CH3C(CH2)OH* → CH3C(CH)OH* + H* on Rh(111)
functional: rev-vdW-DF2
remark: this method missed its lab check
Ea from the adsorbed reactant: 0.38 eV
Ea,app (from the gas-phase reactant): -0.97 eV

the reaction AlBrCl* → AlBr* + Cl* on Al-terminated γ-TiAl(110)
functional: r²SCAN+rVV10//rev-vdW-DF2
remark: the same calculation in rev-vdW-DF2 missed its lab check; the slab's lower magnetic state isn't used
Ea from the adsorbed reactant: 0.38 eV

the reaction CH2CH* → CH2C* + H* on Ru/Si-terminated CsCl-type RuSi(110)
functional: r²SCAN+rVV10//rev-vdW-DF2
remark: the same calculation in rev-vdW-DF2 missed its lab check
Ea from the adsorbed reactant: 0.30 eV

the reaction SiH3SiH* → SiH3* + SiH* on Ni/Si-terminated NiSi(111)
functional: RPBE//rev-vdW-DF2
remark: the surface itself rearranges
Ea from the adsorbed reactant: 0.39 eV

the reaction cyclo[CH(SiH2)CHCHCHCH]* → (Cp)* + SiH2* on Si-terminated TiSi(210) (axes b < c < a)
functional: rev-vdW-DF2
remark: this method missed its lab check; the saddle is mainly another motion than the bond's breaking
Ea from the adsorbed reactant: 0.49 eV

the reaction NH2* → NH* + H* on Ir(111) precovered with 5.8 NH per nm², 1.03 nm² cell
functional: optB88-vdW//rev-vdW-DF2
remark: the same calculation in rev-vdW-DF2 missed its lab check on clean surfaces' barriers
Ea from the adsorbed reactant: 1.26 eV
activation energy of the reverse reaction from the separately adsorbed products: 1.22 eV
change in transition-state energy from the clean surface, with both energies relative to the gas: 0.84 eV

CH3CH(CH3)NC(CH3)NC(CH2)CH3(ads) → CH3CH(CH3)NC(CH3)NC(CH)CH3(ads) + H(ads) on NiAl(110) with mixed Al/Ni termination
functional: rev-vdW-DF2
remark: this method missed its lab check
Ea from the adsorbed reactant: 0.75 eV

the reaction CH3N(CH3)CH2CHN(CH3)CH3* → CH3N(CH3)CH2CN(CH3)CH3* + H* on Co(0001)
functional: r²SCAN+rVV10//rev-vdW-DF2
remark: the same calculation in rev-vdW-DF2 missed its lab check
Ea from the adsorbed reactant: 0.61 eV

reaction Sc(CH3NC(CH3)NCH2)(Me-amd)2* → Sc(Me-amd)2* + CH3NC(CH3)NCH2* on Al/Sc-terminated Al3Sc(111), Me-amd: N,N'-dimethylacetamidinate
functional: RPBE//rev-vdW-DF2
remark: the barrier may be too low, as DFT didn't follow the whole path
Ea from the adsorbed reactant: 0.47 eV

the reaction Ru(C6H6)(chd)* → Ru(cyclo[CH2CHCHCHCHCH])(C6H6)* + H* on Ru(0001) precovered with 3.8 NH per nm², 1.59 nm² cell, chd: 1,3-cyclohexadiene
functional: rev-vdW-DF2
remark: this method missed its lab check on clean surfaces' barriers
Ea from the adsorbed reactant: 1.18 eV
change in transition-state energy from the clean surface, with both energies relative to the gas: 0.55 eV

SiHI* dissociation to SiI* + H* on Si-terminated IrSi(011) (cell axes ordered b < a < c)
functional: optB88-vdW//rev-vdW-DF2
remark: the same calculation in rev-vdW-DF2 missed its lab check; the saddle has no imaginary mode on a rigid slab
Ea from the adsorbed reactant: 0.43 eV

AlHCl2(ads) → AlHCl(ads) + Cl(ads) on CoAl(110) with mixed Al/Co termination
functional: r²SCAN+rVV10//rev-vdW-DF2
remark: the same calculation in rev-vdW-DF2 missed its lab check; the slab's lower magnetic state isn't used
Ea from the adsorbed reactant: 0.04 eV
Ea,app (from the gas-phase reactant): -3.01 eV

cleavage of hydrogen from surface-bound COOH, with CO2 and H both staying adsorbed, on RuAl(100) terminated by aluminum
functional: optB88-vdW//rev-vdW-DF2
remark: the same calculation in rev-vdW-DF2 missed its lab check
Ea from the adsorbed reactant: 1.41 eV

the reaction CH3CH2CH3* → CH3CH2CH2* + H* on Si-terminated HfSi(210) (axes b < c < a)
functional: RPBE//rev-vdW-DF2
remark: the reactant is unbound in this method, so this means little
Ea from the adsorbed reactant: 1.33 eV

cleavage of hydrogen from surface-bound AlH(CH3)2, with Al(CH3)2 and H both staying adsorbed, on Al3Ti(110) terminated by aluminum
functional: optB88-vdW//rev-vdW-DF2
remark: the same calculation in rev-vdW-DF2 missed its lab check
Ea from the adsorbed reactant: 0.39 eV
Ea,app (from the gas-phase reactant): -1.05 eV

Ta(NH)Cl* → Ta(NH)* + Cl* on the N-terminated ε-TaN(10-11) surface
functional: rev-vdW-DF2
remark: this method missed its lab check
Ea from the adsorbed reactant: 0.62 eV